Calculated properties

[HISS] Zr3Pt4Si4 in Immm: electronic DOS in a window of about ±0.4 eV centered on the Fermi energy = 0.193 states/eV per atom
[r²SCAN] TiAu8 in I4/mmm, Pd replacing Au (Pd_Au) (next to 11 Au and 1 Ti), 1 in 24: electronic DOS in a window of about ±0.4 eV centered on the Fermi energy = 0.667 states/eV per atom
[r2SCAN+SOC] Sr2Cu4AlGe3 in P-4m2, neutral missing Ge atom (V_Ge) (4-fold site), 30-atom cell: electronic DOS in a window of about ±0.4 eV centered on the Fermi energy = 0.445 states/eV per atom
[PBEsol] CoNi3Cu2Al6 in Amm2, neutral missing Ni atom (V_Ni) (site 3 of 3), 24-atom cell: electronic DOS in a window of about ±0.4 eV centered on the Fermi energy = 0.408 states/eV per atom